Computed values

monoclinic C3H5CuIN3S (No. 14) / r2SCAN+rVV10 / mean atoms-in-molecules (AIM) charge on Cu 0.44 e / mean atoms-in-molecules (AIM) charge on C 0.73 e / mean atoms-in-molecules (AIM) charge on N -0.98 e / mean atoms-in-molecules (AIM) charge on H 0.18 e / mean atoms-in-molecules (AIM) charge on S -0.07 e / mean atoms-in-molecules (AIM) charge on I -0.51 e
cubic SrGe2S5 (No. 227) / r2SCAN+rVV10 / mean atoms-in-molecules (AIM) charge on Sr 1.63 e / mean atoms-in-molecules (AIM) charge on Ge 1.45 e / mean atoms-in-molecules (AIM) charge on S -0.91 e
tetragonal Al5CuSc (No. 123) / DFT (r2SCAN) / mean atoms-in-molecules (AIM) charge on Sc 1.28 e / mean atoms-in-molecules (AIM) charge on Cu -2.84 e / mean atoms-in-molecules (AIM) charge on Al 0.31 e
hexagonal Mn2Ba2Sb2O (No. 194) / r2SCAN+rVV10 / mean atoms-in-molecules (AIM) charge on Ba 1.35 e / mean atoms-in-molecules (AIM) charge on Mn 0.82 e / mean atoms-in-molecules (AIM) charge on Sb -1.48 e / mean atoms-in-molecules (AIM) charge on O -1.38 e
orthorhombic MgCuO2 (No. 67) / DFT (r2SCAN) / mean atoms-in-molecules (AIM) charge on Cu 1.10 e / mean atoms-in-molecules (AIM) charge on Mg 1.75 e / mean atoms-in-molecules (AIM) charge on O -1.43 e
cubic Fe25Mo4 (No. 217) / DFT (r2SCAN) / mean atoms-in-molecules (AIM) charge on Mo 0.39 e / mean atoms-in-molecules (AIM) charge on Fe -0.06 e
orthorhombic BiSr2F8 (No. 71) / DFT (r2SCAN) / mean atoms-in-molecules (AIM) charge on Sr 1.74 e / mean atoms-in-molecules (AIM) charge on Bi 2.58 e / mean atoms-in-molecules (AIM) charge on F -0.76 e
tetragonal Ir2MnZr (No. 123) / DFT (r2SCAN) / mean atoms-in-molecules (AIM) charge on Zr 1.78 e / mean atoms-in-molecules (AIM) charge on Mn 0.81 e / mean atoms-in-molecules (AIM) charge on Ir -1.30 e